First-principles data

SrCu2In2 (space group I4/mmm), using the SrIr2In2 cell parameters
functional: DFT (PBEsol)
ρλ product along [001]: 15.88 10⁻¹⁶ Ω m²

TiTa2W3 (space group P-3m1)
functional: PET-OMat-S (machine-learned potential)
incompressibility: 219 GPa

Re9C2N (space group P-62m)
functional: DFT (r2SCAN)
ΔEf: -0.10 eV per atom

KRb3Ag4Se4 (space group I4mm), strained +1.8% in shear between [001] and [110]
functional: r2SCANh
theoretical direct band gap: 1.498 eV
energy relative to the unstrained structure: 0.280 meV/atom
shear stress σs: 0.180 GPa

infinite-layer SrCuO2 (space group P4/mmm), +2.25% uniaxial strain along [100], other dimensions held
functional: HSEsol
theoretical band gap: 0.00 eV
experiment: unstrained SrCuO2 (phase not stated): optical gap 1.8 eV (charge-transfer gap)

Ag2SnPbBr6 (space group Cm), (001) biaxial strain, ε = -1%
functional: DFT (r2SCAN)
cell parameter a: 11.92 Å
b-axis length: 8.808 Å
lattice parameter c: 7.929 Å
crystal density: 4.646 g/cm^3
average nearest-neighbor distance: 2.750 Å
minimum distance from Br to its nearest neighbors: 2.635 Å

Ba2CuSi (space group R3m)
functional: AM05
theoretical band gap: 0.00 eV

PbSn3Te4 (space group Cmmm)
functional: hybrid DFT (HSE06)
atomic volume: 32.7 A^3/atom